Computed values

- MgMn5O8 (No. 119): r2SCAN+U bulk over shear modulus 2.60, longitudinal sound speed 6.90 km/s, transverse sound speed 3.48 km/s, mean sound speed 3.90 km/s, Debye temperature 520 K, minimum lattice thermal conductivity 1.5 W/(m K)
- SrGaAl3 (No. 107): r2SCAN (remark: metallic, and in good metals electrons carry most of the heat) bulk over shear modulus 1.57, longitudinal sound speed 5.46 km/s, transverse sound speed 3.20 km/s, mean sound speed 3.55 km/s, Debye temperature 380 K, minimum lattice thermal conductivity 0.85 W/(m K)